Simulation summary

low-density a-InGaZnO4 model with ρ = 5.53 g·cm⁻³, Ga atom (bonded to 4 O; 3.08 Å from the defect) at interstitial H (charge -1; as H on metal; nearest metals Zn at 1.6 Å, Zn at 2.0 Å, Zn at 2.6 Å, Ga at 3.1 Å and Ga at 3.2 Å); r2SCAN meta-GGA (remark: such values missed their lab check; a learned potential made the glass; usually not the lowest form at this charge); quadrupole coupling C_Q of ⁷¹Ga: -18.8 MHz; field-gradient asymmetry η: 0.18